Calculated properties

[DFT-r2SCAN] 4H-barium ruthenium trioxide, neutral Ba vacancy, 2a site (0, 0, 0), Ba-rich conditions: formation energy = 6.33 eV
[DFT-r2SCAN] NdZn11 in I41/amd, neutral Nd vacancy, Nd-rich: formation energy = 3.44 eV
[DFT-r2SCAN] LiPr₂(CN₂)₂F₃ in C2/c, #15, neutral C vacancy, C-rich growth conditions: formation energy = 3.15 eV
[r2SCAN+rVV10] stannite Cu₂CdSnTe₄, neutral Te vacancy, Te-rich growth conditions: formation energy = 1.86 eV
[DFT-r2SCAN] Ir6Sn5B2 in P-62m, neutral B vacancy, site 1b at 0 0 0.5, B-rich: formation energy = 0.17 eV
[DFT-r2SCAN] cadmium arsenide CdAs in Pbca, #61, neutral As vacancy, As-rich growth conditions: formation energy = 1.83 eV
[DFT-r2SCAN] In₂TeO₆ (indium tellurate) in P321, #150, neutral In vacancy, Wyck. 3f, frac. coords [0.71, 0, 0.5], In-rich regime: formation energy = 10.14 eV
[DFT-r2SCAN] bismuth oxide Bi₄O₇ in P-1, #2, neutral O vacancy, under O-rich conditions, 2i site with fractional coordinates 0.29, 0.05, 0.44: formation energy = 0.91 eV
[DFT-r2SCAN] Zr₂Si (dizirconium silicide) in I4/mcm, #140, neutral Zr vacancy, Zr-rich growth conditions: formation energy = 4.52 eV
[r2SCAN+rVV10] h-BN in P63/mmc, neutral N vacancy, N-rich: formation energy = 8.26 eV
[DFT-r2SCAN] rubidium copper selenide RbCu₄Se₃ in P4/mmm, #123, neutral Se vacancy, 1b site (0, 0, 0.5), under Se-rich conditions: formation energy = 1.59 eV
[DFT-r2SCAN] scandium iron silicide Sc₂Fe₃Si in P6₃/mmc, #194, neutral Fe vacancy, Fe-rich growth conditions: formation energy = 2.51 eV
[r2SCAN+rVV10] silver magnesium indium selenide AgMg₂InSe₄ in I-42m, #121, neutral Se vacancy, Se-rich growth conditions: formation energy = 2.94 eV
[r2SCAN+rVV10] 3R-tantalum(IV) selenide, neutral Se vacancy, 3a site (0, 0, 0.42), Se-rich conditions: formation energy = 2.54 eV
[DFT-r2SCAN] BaTiO3 in Amm2, neutral Ba vacancy, Ba-rich: formation energy = 9.65 eV
[DFT-r2SCAN] Al₂Ge₂O₇ in C2/c, #15, neutral Al vacancy, Al-rich growth conditions: formation energy = 13.74 eV